Q: What does r²SCAN+rVV10 give for a free-standing (011) slab of polar orthorhombic (Pca21) HfO2 with 8 cation layers (polar axis along c, clean surfaces) (remark: not checked against measurements; it may have no barrier to the lower form; only metastable)?
A: The vacuum level at the polarization's positive face minus that at its negative face is -2.06 eV.

Q: What does r²SCAN+rVV10 give for a free-standing (011) film of 8 cation layers cut from polar orthorhombic (Pca21) ZrO2 (polar axis c, at -3% biaxial strain, bare) (remark: not checked against measurements; it may have no barrier to the lower form; only metastable)?
A: The vacuum level at the polarization's positive face minus that at its negative face is -1.27 eV.

Q: What does r²SCAN+rVV10 give for an isolated ZnO(0001) slab of 6 cation planes built from the P6_3mc wurtzite phase (3 H⁺ on the negative surface balanced by as many NH2⁻ on the positive surface, adsorbed in a 36 Å² (2×2) cell) (remark: not checked against measurements; the relaxation didn't fully converge; unsure, as the film's gap is nearly or fully closed in r2SCAN+rVV10; sensitive to the arrangement of H)?
A: The vacuum level at the polarization's positive face minus that at its negative face is 2.47 eV.